DFT results

orthorhombic PbSe2 (lead diselenide) (Pnnm) by LDA → strong-absorption onset (α = 10 μm⁻¹) 0.725 eV, reflectance at 589 nm 35.73 %, RI at 589 nm 3.271, extinction coefficient κ (λ = 589 nm) 1.455, RI at 193 nm 0.953, extinction coefficient κ (λ = 193 nm) 1.798